First-principles data

vdW-DF2 gives the (100) surface of VAlO3 (P21/m) (14.7 Å film) (remark: not the ground state) an electron affinity of 4.72 eV.
DFT (PBEsol) predicts that neutral Mo on the Ni site (site 1 of 2) in D022 MoNi3 (I4/mmm) (calculated in a cell of 36 atoms) has a density of electronic states g(E) within roughly 0.4 eV on either side of the Fermi level of 0.817 states/eV per atom.
HSE03 gives epsilon-tetramanganese nitride a density of electronic states g(E) within roughly 0.4 eV on either side of the Fermi level of 0.585 states/eV per atom, a spin polarization P close to the Fermi level of -85.25 % and a maximum local spin moment of 4.189 Bohr magnetons. In experiments on it, the ordered moment is 0.9 μB (for Mn, face-centre Mn site, antiparallel to corner Mn).
r2SCAN+rVV10 gives a free-standing 2D crystal of Br6CaTh (Pmma) (2 layers thick) (remark: doubtful: a label or description may not fit the structure that was computed) a cleavage energy of 0.24 J/m2.